OH/NiO(100), clean surface, coverage 0.73 × 10¹⁴ cm⁻², molecular state by r2SCAN+rVV10 (remark: the gap nearly closes, so it's sensitive to the cell and method; no Hubbard U) -> deformation energy of the surface 0.37 eV, deformation energy of the adsorbate 0.00 eV, interaction energy of the deformed adsorbate and surface -2.27 eV, nonlocal dispersion term of the adsorption energy -0.09 eV, zero-point energy change on adsorption 0.11 eV, highest harmonic wavenumber of the adsorbate 3762 cm-1
In₂O₃ (Ia3̄, no. 206), bixbyite, sheared along [111̄] on (011) planes, other stresses held at zero by HSE06 on r2SCAN geometries (remark: the same calculation in r2SCAN missed its lab check; earlier instabilities weren't tested) -> ideal shear strength (estimated at r2SCAN's peak strain) 12.5 GPa
V₂AlC (P6₃/mmc, no. 194), germanium diffusing by the vacancy mechanism, substituting for Al, as a complex with a vacant Al site by PBEsol on r2SCAN geometries (remark: not checked against measurements) -> solute-vacancy binding energy (positive if they attract) 0.24 eV
diffusion of C along the Σ11 (113)[11̄0] symmetric tilt GB in fcc Ag by DFT-PBEsol (remark: the same calculation in r2SCAN missed its lab check) -> energy of the substitutional C above the most stable state of C there 0.82 eV, energy of the interstitial C above the most stable state of C there 0.00 eV
CH₂CH₂OH adsorbed on Mo(110) with a precoverage of 2.9 (CH₃)₃CN nm⁻², slab cell with a surface area of 1.75 nm² by RPBE//rev-vdW-DF2 (remark: the same calculation in rev-vdW-DF2 missed its lab check on clean surfaces) -> formation energy (against CH4(g), H2O(g) and H2(g)) 3.44 eV
bare (111)-oriented platinum surface, ordered monolayer of the carboxylic acid C12H24O3 (R-COOH → RCOO* + ½ H2, R = 11-hydroxyundecyl), surface density 3.75 molecules per nm², 1 in each cell by rev-vdW-DF2 (remark: this kind of calculation missed its lab check; such changes were mostly too negative) -> change in work function on coating -1.70 eV
RuSi (Pm3̄m, no. 221), gallium diffusing by the vacancy mechanism, substituting for Ru, as a complex with a vacant Ru site by DFT (r2SCAN) -> Bader charge of Ga (in the lowest state) 0.35 e, magnetic moment of Ga (in the lowest state) 0 μB, relaxation volume (in the lowest state) -1.1 Å³, shortest Ga-Si distance (in the lowest state) 2.54 Å, shortest Ga-Ru distance (in the lowest state) 2.75 Å
amorphous GeSe, reaction Ge-Se + CH3OH → Ge-OCH3 + H-Se of one molecule with one Ge-Se bond, mean over 3 typical bonds by r2SCAN on r2SCAN+rVV10 geometries (remark: barely checked against measurements; a learned potential made the glass; probably about 0.2 eV too low, to judge by coupled cluster on molecules; many such bonds gave no path; at some sites a higher saddle may lie on the way) -> activation barrier (from the molecule's lowest state beside the bond) 2.21 eV
Si-site C near the boundary between SiO₂ and polar-face 4H-SiC, 4H-SiC(0001)/a-SiO₂, Si face, interface 1, 1.3 Å into a-SiO₂, site coordinated by 4 O by hybrid DFT (HSE06) (remark: one site in one model) -> net spin moment (charge state 0) 0.00 μB, length of the C atom's shortest bond, to O (charge state 0) 1.351 Å, intrinsic atomic orbital (IAO) charge of the C atom (charge state 0) 0.78 e
(001)Si/Si₄O₅N₂ structure, Si atom (bonded to 1 N at 1.87 Å and 3 Si at 2.42 to 2.45 Å; bonded to the added N; 1.8 Å into the Si from the interface) at a Si dangling bond (backed by three Si, a centre of the Pb family) with N in place of the Si (charge 0; 0.8 Å into the Si from the interface) in a stack by HSE06 ΔSCF (remark: atoms' shifts narrowly missed their lab check; one small model of the interface; the frozen core made Si's shifts 12% too large in test molecules) -> core-level Si 2p binding-energy shift (relative to the mean line inside the Si without the defect) 1.07 eV
amorphous gallium zinc oxide with an atomic Ga:Zn ratio of 2:1, O atom (bonded to 3 Ga; 3.37 Å from the defect) at interstitial H (charge -1; as a hydroxyl; nearest metals Ga at 2.4 Å, Zn at 2.7 Å, Ga at 2.7 Å, Ga at 3.0 Å and Zn at 3.1 Å) by HSE06 on r2SCAN geometries (remark: such values missed their lab check; a learned potential made the glass; metals trap two of the electrons) -> quadrupole coupling C_Q of ¹⁷O 5.86 MHz
the aqueous cleavage of the Si-O bond of Si(NH2)(OH)2-OSiH3 (a cluster model of silicon oxynitride) by H3PO4 with H3O⁺, 3 further explicit waters, etchant at 1 mol/L, its parts already together, associative path by r2SCAN-D4/SMD//B3LYP-D4 (remark: this method missed its lab check; the change with temperature is unreliable; B3LYP-D4 and ωB97M-V disagree, so the saddle may be misplaced) -> log10 of the Eyring rate per bond in s⁻¹ (80 °C, 1 mol/L of preassociated etchant) 5.0, log10 of the Eyring rate per bond in s⁻¹ (160 °C, 1 mol/L of preassociated etchant) 5.3
Si(CH₃)F₂–OSiH₃ + F⁻(aq) (Si–O cleavage, low-k OSG cluster model), with 3 extra explicit water molecules and 1 M etchant, via an associative route by ωB97M-V/C-PCM//B3LYP-D4 (remark: this method missed its lab check; the change with temperature is unreliable; rough, as its top isn't a saddle) -> log10 of the Eyring rate per bond in s⁻¹ (80 °C, 1 mol/L of etchant) 0.0
near-interface regular Si–O bond, a-HfO₂ on a-SiO₂, 1.3 Å into the amorphous SiO2 from interface 1, total charge 0, reaction: among the atoms of Si-O + HCl, a step that breaks Cl-H and forms O-H and Si-Cl by hybrid DFT (HSE06) (remark: one path at one site in one model; a more direct path may be much lower; the climb out of an intermediate well exceeds this barrier; more than one step, with one saddle converged; not checked against measurements) -> reverse barrier 0.18 eV
chlorinated rutile TiO2(110), with 2.6 terminal Cl and 2.6 bridging Cl per nm², Br atom (bonded to Ti of the surface; accepting an H bond from O) of reacted HBr (split into Br (on Ti) and H (on O)), adsorption density 0.87 nm⁻² by HSE06 ΔSCF on r2SCAN+rVV10 geometries (remark: its lab check passed, but had no case like this; other products may be lower) -> core-level Br 3d5/2 binding energy (from the vacuum level of the adsorbate-free surface, calibrated to one measured line) 74.46 eV
the intermediate in the aqueous cleavage of the Sc-N bond of Sc(OH)F(H2O)-NHSc(OH)2(H2O) (a cluster model of ScN) by F⁻, 3 further explicit waters, etchant at 1 mol/L, a path on which the metal first binds the new group; at this point: with the bond whole and a new group other than water on the metal by ωB97M-V/SMD//B3LYP-D4 -> Sc-N Wiberg bond order (bond to the leaving group) 0.37, intrinsic atomic orbital charge on the central Sc 1.38 e, intrinsic atomic orbital charge on the leaving N -1.04 e